Simulation summary

Crystal  Space group  Functional  Remark  ΔEf [eV atom⁻¹]  measured
monoclinic CaMn2O4  C2/c, No. 15  revTPSS  doubtful: it includes the strain energy of another functional's geometry  -2.1  -
orthorhombic GaAl4Sb5  Imm2, No. 44  MACE-MPA-0+D3(BJ) (machine-learned potential)  -  -0.1  -
trigonal SnSi3O8  P3, No. 143  SevenNet-0 (machine-learned potential)  -  -2.5  -
tetragonal BaSnHf2O6  P4/mmm, No. 123  MACE-MPA-0 (machine-learned potential)  -  -3.1  -
rhombohedral Ga5As3Sb2  R3m, No. 160  DFT-PBE  -  -0.2  -
NbW4C5  P-6m2  DFT-PBEsol  -  -0.2  -
Si5GeP8  Cc  LAK  doubtful: it includes the strain energy of another functional's geometry  0.0  -
rhombohedral Mg3TlNiO6  R-3c, No. 167  PBE+U  -  -1.8  -
WAg  Cmmm  optB88-vdW  -  0.7  -
weberite-type Na2NiAlF7  -  DFT (LDA)  doubtful: it includes the strain energy of another functional's geometry  -2.9  -
rhombohedral TaNbVC2  R3m, No. 160  DFT-r2SCAN  -  -0.6  -
orthorhombic Li7Pb2  Cmmm, No. 65  AM05  -  -0.3  -
trigonal Zr2Ta  P3m1, No. 156  r2SCAN+rVV10  -  0.2  -
monoclinic VW3Ge2Si6  Cm, No. 8  WC  doubtful: it includes the strain energy of another functional's geometry  -0.3  -
cubic KCrCl3  Pm-3m, No. 221  DFT-PBEsol  -  -1.4  KCrCl3 (phase not stated): formation enthalpy -203.7 kcal/mol
hexagonal Zr10V3Si  P63/mmc, No. 194  DFT-PBE  -  -0.1  -